Computed values

When the reaction [C4H9O3P]H* + HfCl4 → [C4H9O3P]HfCl3* + HCl at a full inhibitor layer of butylphosphonic acid (bound by BuPO3H2 + OH* → PC4H10O3* + H2O; 0.7 per nm²) on methylated amorphous SiO2 with 2.8 Si-CH3/nm² and 1.4 OH/nm² (model of SiOCH) (1.45 nm² supercell) is calculated with r²SCAN+rVV10 (remark: not checked against measurements; a chelated product may be lower; one patch of a glass that a learned potential made; the slab may have a lower form), the reaction energy (from the separated reactants to the separated products) is -0.29 eV.

When an O atom (neighbours Ga at 1.91 Å (which has 4 O), Ga at 1.94 Å (4 O), In at 2.20 Å (5 O), Zn at 2.24 Å (4 O); 3.59 Å from the defect) at an O vacancy (charge 0; the missing O was bonded to 1 In, 1 Ga and 2 Zn; nearest metals Ga at 1.7 Å, Zn at 1.8 Å, Zn at 2.3 Å, In at 2.4 Å and Zn at 3.2 Å) in a-InGaZnO4 is calculated with r²SCAN with half a core hole (remark: such values missed their lab check; a learned potential made the glass), the shift of the onset of the O K-edge absorption (relative to the same atom without the defect) is 0.34 eV and the shift of the centroid of the O K-edge absorption (relative to the same atom without the defect) is -0.13 eV.